First-principles data

| Formula | System | Theory | Remark | Core-level C 1s binding energy (from the vacuum level of the adsorbate-free surface, calibrated to one measured line) [eV] |
|---|---|---|---|---|
| a-SiO2 (4.1 OH/nm²) | C atom (in a molecule with no bond to the surface; bonded to 3 H and C) of intact adsorbed SiMe3(OEt), adsorbate coverage of 0.69 per nm² | HSE06 ΔSCF on r²SCAN+rVV10 geometries | its lab check passed, but had no case like this; one small patch, and a learned potential made the glass; the surface is metastable, as it has a lower form | 290.31 |